According to HSE, RbLiTiF6 [P312] has a V/N of 16.2 Å³ per atom.
At the rev-vdW-DF2 level, SnTiGe2Te2 [No. 99] shows an electronic density of states near the Fermi level (within about 0.2 eV) of 0.466 states/eV per atom.
According to HSE, BaCaPt2N2 [No. 115] (remark: doubtful: it includes the strain energy of another functional's geometry) has a heat of formation of -0.68 eV per atom.
At the PET-OMat-S (machine-learned potential) level, ZnCd2STe2 [C222] shows a V/N of 27.2 Å³ per atom.
At the r²SCAN+SOC level, Ga2AlAsBi2 [No. 156] (on the lattice of Ga2AlAsSb2) shows an electronic density of states near the Fermi level (within about 0.2 eV) of 0.048 states/eV per atom.
According to LDA, GaAlN2 [No. 166] (+0.8% uniaxial strain along [11-20]) has a calculated electronic band gap of 2.00 eV.
According to GGA-PBEsol, Ga5Al3As8 [No. 156] has a V/N of 22.7 Å³ per atom.
At the vdW-DF3-opt2 level, In6N2P2SbAs [No. 1] shows an electronic density of states near the Fermi level (within about 0.4 eV) of 0.086 states/eV per atom.